BaAu2O4 in Cmmm by DFT-r2SCAN -> magnetic moment per atom 0.0 Bohr magnetons per atom